| crystal | symmetry | method | result |
|---|---|---|---|
| monoclinic TlCaVBr₆ | No. 15 | r2SCAN+U+rVV10 | local magnetic moment on V 1.86 Bohr magnetons |
| tetragonal Ca₅Ga₂Al | No. 140 | r2SCAN | local magnetic moment on Al -0.05 Bohr magnetons |
| triclinic C₂₀H₁₈CoN₆O₁₀ | No. 2 | r2SCAN+rVV10 | local magnetic moment on Co 2.59 Bohr magnetons |
| AcPtSnO6 | P-31c | r2SCAN | local magnetic moment on Pt 0.31 Bohr magnetons; local magnetic moment on O 0.09 Bohr magnetons |
| monoclinic strontium gadolinium tantalate | No. 12 | r2SCAN | local magnetic moment on Gd 6.84 Bohr magnetons |
| orthorhombic Ti₃NbIn | No. 63 | r2SCAN | local magnetic moment on Nb -0.11 Bohr magnetons |
| monoclinic Mn₃V(PO₄)₄ | No. 6 | r2SCAN+U | local magnetic moment on V 1.48 Bohr magnetons |
| FePt4 | R-3m | r2SCAN | local magnetic moment on Fe 3.28 Bohr magnetons |
| trigonal La₂Co₄GaAl | No. 164 | r2SCAN | local magnetic moment on La -0.05 Bohr magnetons; local magnetic moment on Al -0.04 Bohr magnetons |
| hexagonal CaRu₃B₂ | No. 191 | r2SCAN | local magnetic moment on Ru 0.47 Bohr magnetons |
| Mn3Zn2Ga2 | C2/m | r2SCAN | local magnetic moment on Zn -0.07 Bohr magnetons; local magnetic moment on Ga -0.12 Bohr magnetons |
| tetragonal Rh₂PtIn | No. 119 | r2SCAN | local magnetic moment on Pt 0.18 Bohr magnetons |
| cubic Mo₄Fe₂C | No. 227 | r2SCAN | local magnetic moment on Fe 2.46 Bohr magnetons |
| monoclinic NaVP₂Se₆ | No. 5 | r2SCAN+rVV10 | local magnetic moment on V 1.81 Bohr magnetons |
| antiperovskite Ca₃GeN | - | r2SCAN | local magnetic moment on Ge 0.30 Bohr magnetons |
| monoclinic Na₃LiCoTeO₆ | No. 5 | r2SCAN+U | local magnetic moment on Co 2.62 Bohr magnetons |